Computed values

According to PBEsol, Ge/Pd(100) (single adatom) has a shortest distance to an Pd atom at the most stable adsorption site of 2.38 Å, a height above the topmost atom of the clean surface at the most stable adsorption site of 1.32 Å, a Bader charge at the preferred adsorption site of 0.54 e and a size of the adatom's Hirshfeld spin moment at its lowest-energy binding site of 0.00 Bohr magnetons.